Computed values

formula	space group	functional	theoretical bandgap [eV]	observed
Ba2AuO3Br	Cmcm	HSE06	1.49	-
Cs2TlSrBr5	P21/m	r2SCAN	3.88	-
KBe2F5	C2	r²SCAN+rVV10	8.43	-
Li3AuO3	C2/m	HSE06	3.11	-
NaCaAs	P-62m	HSE06	1.59	-
BaCuZnAs2	P4/nmm	r2SCAN	0.00	-
Be(BF4)2	I-42d	DD-r²SCANH	16.28	-
LiBe2(BO3)F2	P21	HSE06	7.98	-
W3Se2S4	Cmcm	r²SCAN+rVV10	1.01	-
Na2SBr6	R-3	HSE06	2.64	-
Sr2Sb2O3Se2	C2	r2SCAN	1.71	-
NaLi2PO4	Cmc21	HSE06	7.13	-
Tl3FeCl5	I4/mcm	r2SCAN	0.70	-
Zn2FeAl3O8	R-3m	r²SCAN+U	2.67	-
RuP	Pnma	HSE06	0.00	-
ScWCl6	Fm-3m	r²SCANh	1.62	-
Rb2PtSe2	Immm	HSE06	2.06	-
NpOF2	P63mc	r²SCAN+rVV10	1.10	-
Sc2Ti2Ru7As6	Fmmm	r2SCAN	0.00	-
SrCu2SiTe4	I-42m	HSEsol	0.83	-
Co3O4	I-4	r²SCAN+U+rVV10	0.98	-
VBr2Cl	Fddd	r²SCAN+U	1.38	-
Li2Fe3O5	P1	r²SCAN+U	0.84	-
sodium yttrium tetrafluoride	P3	r2SCAN	8.54	-
VNiSn	P63/mmc	r2SCAN	0.00	-
RbCaCl3	R-3	r²SCAN+rVV10	6.01	-
As6O5Cl8	P1	r²SCAN+D4	3.39	-
rubidium hexafluorobismuthate	R-3	HSE06	5.32	-
tetragonal scheelite BiVO4	I41/a	DD-r²SCANH with spin-orbit coupling	3.34	-
RbHfOF3	P-3m1	HSE06	6.82	-
KSbP2Se6	P21	HSE06	2.58	-
ZrO2	Imma	PBE	4.37	ZrO2 (phase not stated): band gap 5.8 eV (gate oxide)